- Ti2TaCu6 (P6/mmm), at 3 GPa: GGA-PBEsol density of states within about 0.2 eV of the Fermi level 0.487 states/eV per atom
- LaMn₂SiGeC (P4mm): GGA-PBEsol density of states within about 0.2 eV of the Fermi level 0.712 states/eV per atom, spin polarisation near the Fermi level -11.84 %, shear modulus (Hill average) 115.9 GPa, Young's modulus (Hill average) 283.2 GPa, elastic constant C11 357.7 GPa, elastic constant C12 117.8 GPa
- AgMnF₃ (Pm3̄m), on the lattice of AgZnF3: GGA-PBEsol density of states within about 0.2 eV of the Fermi level 0.200 states/eV per atom, spin polarisation near the Fermi level 67.24 %, largest spin moment on one atom 4.250 μB
- Ru₂CuAl (P2/m): OFR2 density of states within about 0.2 eV of the Fermi level 0.948 states/eV per atom
- AlIn₂N₂P (P3m1): GGA-PBEsol density of states within about 0.2 eV of the Fermi level 0.123 states/eV per atom
- Fe₂AgGa₃ (P4/mmm): r²SCAN density of states within about 0.2 eV of the Fermi level 0.598 states/eV per atom, spin polarisation near the Fermi level -51.10 %, largest spin moment on one atom 2.048 μB
- Pu₄As₃P (Pm3̄m), +1.5% biaxial strain in the (001) plane: HISS (remark: doubtful: the cells may be in different spin or electronic states, so their differences needn't come from the stated change) density of states within about 0.2 eV of the Fermi level 0.396 states/eV per atom, spin polarisation near the Fermi level 86.78 %, largest spin moment on one atom 4.730 μB
- Ta₂Co₃Al (Cmmm): GGA-PBEsol density of states within about 0.2 eV of the Fermi level 0.974 states/eV per atom
- Co3Ni (R-3m): GGA-PBEsol density of states within about 0.2 eV of the Fermi level 1.102 states/eV per atom, mean Fermi velocity 3.022 10⁵ m/s, spin polarisation near the Fermi level -72.40 %, largest spin moment on one atom 1.624 μB
- Hf₃TaC₄ (Pm3̄m): TPSS density of states within about 0.2 eV of the Fermi level 0.177 states/eV per atom
- Sc₃CoGa₃Ge₂ (P6̄2m), +1.5% uniaxial strain along [1-100], other dimensions held: GGA-PBEsol density of states within about 0.2 eV of the Fermi level 0.317 states/eV per atom, energy relative to the unstrained cell 2.150 meV/atom, uniaxial stress, positive in tension 2.726 GPa
- Zr₂O (P3̄m1): LDA density of states within about 0.2 eV of the Fermi level 0.334 states/eV per atom, mean Fermi velocity 4.528 10⁵ m/s
- W3MoSi2 (Fmm2): BEEF-vdW density of states within about 0.2 eV of the Fermi level 0.646 states/eV per atom
- TaN (tantalum(III) nitride) (P6₃/mmc), on the lattice of HfN: r²SCAN density of states within about 0.2 eV of the Fermi level 0.222 states/eV per atom
- Pd₅Cu₄ (I4/mmm): r²SCAN+SOC density of states within about 0.2 eV of the Fermi level 0.698 states/eV per atom
- RhSn₂ (Fm3̄m): WC density of states within about 0.2 eV of the Fermi level 0.407 states/eV per atom, mean Fermi velocity 8.015 10⁵ m/s